Computed values

La₂OSb (P4/nmm)
functional: r²SCAN+rVV10
states at Fermi level with spin-orbit coupling: 0.53 per eV per atom

Bi₂CoO₈Sb (Cmmm)
functional: r²SCAN+U
states at Fermi level with spin-orbit coupling: 0.13 per eV per atom

Na₂U₂ZrS₆ (sodium uranium zirconium sulfide) (C2/m)
functional: r²SCAN
states at Fermi level with spin-orbit coupling: 0.13 per eV per atom

Ta3W2Ru (P4/mmm)
functional: r²SCAN
states at Fermi level with spin-orbit coupling: 0.45 per eV per atom
cohesive energy with spin-orbit coupling: 7.57 eV/atom

HfAgIn₂ intermetallic (P4/mmm)
functional: r²SCAN
states at Fermi level with spin-orbit coupling: 0.45 per eV per atom

Ca3Mg7Ir4 (C2/m)
functional: r²SCAN
states at Fermi level with spin-orbit coupling: 0.31 per eV per atom
cohesive energy with spin-orbit coupling: 3.43 eV/atom

AgPdTe₄ (silver palladium telluride) (P2/m)
functional: r²SCAN+rVV10
states at Fermi level with spin-orbit coupling: 0.48 per eV per atom

Mg2InBi (P21/m)
functional: r²SCAN+rVV10
states at Fermi level with spin-orbit coupling: 0.26 per eV per atom